Calculated properties

Compound & System & Theory & Remark & Electronic reaction energy [eV] & Reaction free energy with each gas at 1 bar (200 °C) [eV] & Reaction free energy with each gas at 1 bar (300 °C) [eV] & Reaction free energy with each gas at 1 bar (400 °C) [eV] \\
\hline
reaction Ru(C6H6)(tmm)(g) + 10 HCOOH(g) → Ru(s) + 20 CO(g) + 16 H2(g) & tmm: trimethylenemethane & RPBE//rev-vdW-DF2 & this method missed its lab check, putting depositions too far uphill & 19.61 & -1.17 & -4.63 & -8.12 \\
the reaction 5/2 [Al(N(CH3)2)3]2(g) + [NiCl2]2(g) → Ni2Al3(s) + 2 Al(N(CH3)2)Cl2(g) + 13/2 HN(CH3)2(g) + 13/2 CH3NCH2(g) & - & r²SCAN+rVV10//rev-vdW-DF2 & this method missed its lab check, putting depositions too far uphill & 8.16 & -1.74 & -3.64 & -5.52 \\
the reaction Ir(acac)(CO)2(g) → Ir(s) + 13/4 C(s) + 2 CO2(g) + 7/4 CH4(g) & acac: acetylacetonate & optB88-vdW//rev-vdW-DF2 & this method missed its lab check, putting depositions too far uphill & -2.44 & -4.08 & -4.39 & -4.69 \\
the reaction 2 Ir(EtCp)(cod)(g) + 9 Al(N(CH3)2)3(g) → Ir2Al9(s) + 27 CH3NCH2(g) + 15 C2H4(g) + 9/2 H2(g) & cod: 1,5-cyclooctadiene & r²SCAN+rVV10//rev-vdW-DF2 & this method missed its lab check, putting depositions too far uphill & 41.59 & 9.52 & 3.70 & -2.12 \\
the reaction Ni(PF3)4(g) + 1/2 [AlI3]2(g) + 3/2 H2(g) → NiAl(s) + 4 PF3(g) + 3 HI(g) & - & optB88-vdW//rev-vdW-DF2 & this method missed its lab check, putting depositions too far uphill & 4.05 & 0.72 & 0.11 & -0.50 \\
reaction Ir(EtCp)(CO)2(g) + 1/2 O3(g) → Ir(s) + cyclo[C(CHCH3)CHCHCHCH](g) + 2 CO(g) + 1/2 O2(g) + 1/2 H2O(g) & - & optB88-vdW//rev-vdW-DF2 & this method missed its lab check, putting depositions too far uphill & 0.41 & -1.58 & -1.96 & -2.33 \\
deposition of RhAl(s) from Rh(CH₂CHCH₂)₃(g) and 3 AlH(CH₃)₂(g), releasing 2 Al(CH₃)₃(g) and 3 CH₃CHCH₂(g) & - & rev-vdW-DF2 & this method missed its lab check, putting depositions too far uphill & -5.44 & -5.96 & -6.13 & -6.29 \\
reaction MoCp(CO)2(NO)(g) → Mo(s) + 1/2 C2H4(g) + C2H2(g) + HCN(g) + 3 CO(g) & - & r²SCAN+rVV10//rev-vdW-DF2 & this method missed its lab check, putting depositions too far uphill & 5.58 & 1.87 & 1.17 & 0.47 \\
reaction W((CH3)3CN)2(N(CH3)2)2(g) + 2 SiHCl3(g) + 3 H2(g) → WSi2(s) + 2 CH3C(CH2)CH3(g) + 2 CH3NCH2(g) + 6 HCl(g) + 2 NH3(g) & - & r²SCAN+rVV10//rev-vdW-DF2 & this method missed its lab check, putting depositions too far uphill & 6.50 & 1.88 & 0.95 & 0.04 \\
reaction 3 Ir(acac)(CO)2(g) + 5 SiH3CH3(g) → Ir3Si5(s) + 3 CH3C(O)CHCCH2(g) + C2H4(g) + 9 CO(g) + 29/2 H2(g) & acac: acetylacetonate & r²SCAN+rVV10//rev-vdW-DF2 & this method missed its lab check, putting depositions too far uphill & 14.13 & -0.44 & -2.98 & -5.54 \\
reaction Rh(C2H4)2(acac)(g) + 5/2 H2(g) → Rh(s) + 2 C2H4(g) + 2 CO(g) + 3 CH4(g) & acac: acetylacetonate & r²SCAN+rVV10//rev-vdW-DF2 & this method missed its lab check, putting depositions too far uphill & 0.23 & -2.51 & -3.09 & -3.64 \\
the reaction Ru(acac)2(CO)2(g) + 8 AlH3(N(CH3)3)(g) → RuAl6(s) + 2 AlH2(acac)(g) + 8 N(CH3)3(g) + 2 CO(g) + 10 H2(g) & acac: acetylacetonate & rev-vdW-DF2 & this method missed its lab check, putting depositions too far uphill & -2.50 & -11.00 & -12.62 & -14.26 \\
reaction 3 Ir(s) + SiH(CH3)3(g) → Ir3Si(s) + 1/2 C(s) + 5/2 CH4(g) & - & rev-vdW-DF2 & not checked against measurements & -1.83 & -2.56 & -2.71 & -2.85 \\
the reaction 14 Al(CH3)2Cl(g) + TiF4(g) → Al3Ti(s) + 7 Al(CH3)Cl2(g) + 4 AlF(g) + 21 CH3(g) & - & optB88-vdW//rev-vdW-DF2 & this method missed its lab check, putting depositions too far uphill & 42.94 & 30.41 & 28.22 & 26.04 \\
the reaction 3 Al(CH3CH(CH2)CH3)3(g) + Cu(P(CH3)3)Cp(g) → CuAl2(s) + Al(CH3CH(CH2)CH3)2Cp(g) + 7 CH3C(CH2)CH3(g) + P(CH3)3(g) + 7/2 H2(g) & - & optB88-vdW//rev-vdW-DF2 & this method missed its lab check, putting depositions too far uphill & 3.95 & -2.98 & -4.21 & -5.44 \\
reaction Ni(tmeda)Cl2(g) + 6 SiH3Cl(g) → NiSi2(s) + tmeda(g) + 4 SiCl2(g) + 9 H2(g) & tmeda: tetramethylethylenediamine & rev-vdW-DF2 & this method missed its lab check, putting depositions too far uphill & 2.95 & -1.86 & -2.74 & -3.63 \\
the reaction 3 Mo(PF3)6(g) + 2 SiHCl3(g) → Mo3Si(s) + SiCl4(g) + 18 PF3(g) + 2 HCl(g) & - & r²SCAN+rVV10//rev-vdW-DF2 & this method missed its lab check, putting depositions too far uphill & 13.31 & -0.40 & -2.98 & -5.51 \\
reaction 22/5 Al3Sc(s) + ScCp2Cl(g) → 33/10 Al4C3(s) + 0.03333 Sc2C3(s) + 1/3 ScCl3(s) + 5 ScH2(s) & - & rev-vdW-DF2 & this method missed its lab check, putting depositions too far uphill & -6.60 & -5.93 & -5.55 & -5.18 \\
reaction 2 WO2Cl2(g) → W(s) + WOCl4(g) + 3/2 O2(g) & - & rev-vdW-DF2 & this method missed its lab check, putting depositions too far uphill & 7.51 & 7.29 & 7.25 & 7.21 \\
reaction Ti(N(CH3)2)3Cp(g) + Al(C2H5)3(g) → TiAl(s) + 7 C2H4(g) + 3 HCN(g) + 7/2 H2(g) & - & r²SCAN+rVV10//rev-vdW-DF2 & this method missed its lab check, putting depositions too far uphill & 12.61 & 3.33 & 1.67 & 0.03 \\
reaction Ni(CH2CHCH2)Cp(g) + 1/2 Si2H6(g) → NiSi(s) + 8/5 CpH(g) + 17/10 H2(g) & - & RPBE//rev-vdW-DF2 & this method missed its lab check, putting depositions too far uphill & -1.23 & -2.30 & -2.50 & -2.69 \\
reaction 52 TiAl(s) + Al(CH3CH(CH2)CH3)3(g) → 53/2 TiAl2(s) + 27/2 TiH2(s) + 12 TiC(s) & - & rev-vdW-DF2 & this method missed its lab check, putting depositions too far uphill & -31.44 & -30.11 & -29.37 & -28.67 \\
reaction 3 Rh(CH2CHCH2)3(g) + 4 SiH4(g) → Rh3Si4(s) + 9 CH3CHCH2(g) + 7/2 H2(g) & - & r²SCAN+rVV10//rev-vdW-DF2 & this method missed its lab check, putting depositions too far uphill & -11.85 & -15.82 & -16.73 & -17.63 \\
reaction Co(iPr-dad)2(g) + 2/3 Si3H8(g) → CoSi2(s) + 8/3 CH3CCH(g) + 2 CH3CN(g) + C2H4(g) + 2 HCN(g) + 22/3 H2(g) & iPr-dad: 1,4-diisopropyl-1,4-diazabutadiene & optB88-vdW//rev-vdW-DF2 & this method missed its lab check, putting depositions too far uphill & 10.60 & -0.44 & -2.37 & -4.31 \\
the reaction CoH(PF3)4(g) + AlH3(N(CH3)3)(g) → CoAl(s) + N(CH3)3(g) + 4 PF3(g) + 2 H2(g) & - & rev-vdW-DF2 & this method missed its lab check, putting depositions too far uphill & 0.90 & -2.87 & -3.58 & -4.29 \\
reaction Nb(N(CH3)2)5(g) + 2 SiH3CH3(g) → NbSi2(s) + 5 CH3NCH2(g) + 9/2 H2(g) + 2 CH4(g) & - & optB88-vdW//rev-vdW-DF2 & this method missed its lab check, putting depositions too far uphill & 4.63 & -1.80 & -2.97 & -4.14 \\
deposition of TiSi₂(s) from TiF₄(g) and 4 SiH₄(g), releasing 2 SiF₂(g) and 8 H₂(g) & - & RPBE//rev-vdW-DF2 & this method missed its lab check, putting depositions too far uphill & 2.35 & -0.70 & -1.27 & -1.85 \\
reaction Rh(Me-amd)(CO)2(g) + 3 SiH2Cl2(g) → RhSi(s) + 2 SiHCl3(g) + CH3NCCH2(g) + HCN(g) + 2 CO(g) + 7/2 H2(g) & Me-amd: N,N'-dimethylacetamidinate & r²SCAN+rVV10//rev-vdW-DF2 & this method missed its lab check, putting depositions too far uphill & 3.08 & -0.95 & -1.65 & -2.35 \\
the reaction MoF6(g) + 7 SiH2I2(g) → MoSi2(s) + 3/2 SiF4(g) + 7/2 SiI4(g) + 7 H2(g) & - & r²SCAN+rVV10//rev-vdW-DF2 & this method missed its lab check, putting depositions too far uphill & -8.42 & -9.90 & -10.17 & -10.46 \\
reaction TaCp(CO)4(g) + Si2H6(g) → TaSi2(s) + 5/2 C2H4(g) + 4 CO(g) + 1/2 H2(g) & - & rev-vdW-DF2 & this method missed its lab check, putting depositions too far uphill & 2.01 & -1.34 & -2.04 & -2.73 \\
reaction Cu(acac)2(g) + 7/2 [AlH(CH3)2]2(g) → CuAl(s) + Al(acac)(CH3)2(g) + AlH2(acac)(g) + 4 Al(CH3)3(g) + 5/2 H2(g) & acac: acetylacetonate & RPBE//rev-vdW-DF2 & this method missed its lab check, putting depositions too far uphill & -2.39 & -5.38 & -5.94 & -6.51 \\
reaction 5 TaN(s) + (CH3)3CNH2(g) → Ta5N6(s) + 5/4 C(s) + 11/4 CH4(g) & - & optB88-vdW//rev-vdW-DF2 & not checked against measurements & -1.55 & -2.92 & -3.15 & -3.38 \\